Q: What does DFT-r2SCAN give for Pd2HfGa (P63/mmc)?
A: The elastic tensor component C11 is 260 GPa, the elastic tensor component C12 is 136 GPa, the elastic tensor component C13 is 112 GPa, the elastic tensor component C33 is 271 GPa and the elastic tensor component C44 is 43.7 GPa.

Task: estimate the DFT-r2SCAN result for ScHf2Pd4Si4 (Immm).
Answer: elastic tensor component C44 82.9 GPa, elastic tensor component C55 83.8 GPa and elastic tensor component C66 96.9 GPa